Simulation summary

With DFT (r2SCAN), we obtain for Mn<sub>2</sub>CoNiGe<sub>2</sub> (P-6m2) (-1.5% (0001) biaxial strain) a net magnetization of 1.26 μB/atom.
Calculations on K<sub>2</sub>N<sub>2</sub>O<sub>3</sub>S<sub>3</sub> (Pm) with DFT (PBEsol) (remark: doubtful) yield a CBM effective mass of 1.12 m_0.